Calculated properties

| compound | symmetry | system | functional | remark | density of states within about 0.4 eV of the Fermi energy [states/eV per atom] |
|---|---|---|---|---|---|
| Au1 In1 Sn2 | P4mm, tetragonal | point defect Ag_Au, 12.5% Ag | DFT (PBEsol) | doubtful | 0.381 |
| Hf1 N5 Zr4 | R-3m, rhombohedral | point defect O_N (site 3 of 3), 20% O | optB88-vdW | - | 0.345 |
| Bi3 Se4 | R-3m, rhombohedral | point defect As_Bi (site 1 of 2), 1 in 12 | PBE+D3(BJ) | - | 0.337 |
| SnGe6Si | P3m1 | Al substituting for Si, 1 in 4 | revPBE | doubtful | 0.101 |